Calculated properties

Ca3 F7 in C2/m | HSE06 | magnitude of the largest F magnetic moment within atomic spheres 0.68 Bohr magnetons
SrIrO3 in Cmcm | r²SCAN | electric field gradient V_zz at Sr 4.51 ×10²¹ V/m² | (V_xx − V_yy)/V_zz at the Sr site 0.55 | magnitude of C_Q(Sr) 33.3 MHz | highest Sr NQR frequency 5.40 MHz